{"compound": "AsRhF₆", "space_group": "R3̄", "method": "GGA-PBEsol", "static εr": 17}
{"compound": "YGaO₃", "space_group": "Pcca", "method": "r2SCAN+D3(BJ)-ATM", "static εr": 20}
{"compound": "RbLi2BiBr5Cl", "space_group": "P1", "method": "GGA-PBEsol", "static εr": 9}
{"compound": "wurtz-stannite MgCu₂SiSe₄", "system": "applied [010]–[100] shear of +6.75%", "method": "r²SCAN", "remark": "doubtful", "static εr": 9}
{"compound": "CdZn5S5Se", "space_group": "P3m1", "method": "GGA-PBEsol", "remark": "doubtful", "static εr": 9}
{"compound": "BaAu₂SiO₃Se", "space_group": "P1", "method": "r²SCAN", "static εr": 12}
{"compound": "KLiTe", "space_group": "P6₃/mmc", "method": "LDA", "static εr": 9}
{"compound": "MgSnBr₆", "space_group": "R3̄", "system": "(0001) biaxial strain, ε = -3%", "method": "GGA-PBEsol", "remark": "doubtful", "static εr": 12}
{"compound": "MgCdZnS₃", "space_group": "R3m", "system": "under uniaxial strain of +2% in the [112̄0] direction, other dimensions fixed", "method": "GGA-PBEsol", "static εr": 9}
{"compound": "LiIrO2", "space_group": "R-3m", "method": "r2SCAN+D3(BJ)", "static εr": 52}
{"compound": "RbCa₂O₆At", "space_group": "R3̄", "system": "fixed RbSr₂O₆At cell", "method": "GGA-PBEsol", "remark": "doubtful", "static εr": 11}
{"compound": "YN", "space_group": "P63/mmc", "system": "+3% shear strain between [1-100] and [11-20]", "method": "GGA-PBEsol", "remark": "doubtful", "static εr": 66}
{"compound": "KCuCl₂", "space_group": "I4̄2d", "system": "(001)-plane biaxial strain: +1.5%, cell clamped out of plane", "method": "r2SCAN+D4", "static εr": 10}
{"compound": "potassium azide", "space_group": "R3̄m", "system": "applied [11̄00]–[112̄0] shear of +6.75%", "method": "r2SCAN+D3(BJ)-ATM", "static εr": 4, "expt.": "unstrained KN3 (I4/mcm): static permittivity 6.9"}
{"compound": "Ba₃As₂P₄N₈O₆", "space_group": "P1̄", "system": "-2.4% uniaxial strain parallel to [001]", "method": "GGA-PBEsol", "static εr": 13}
{"compound": "Ca₆ZrSe₈", "space_group": "Fm3̄m", "method": "r²SCAN", "static εr": 12}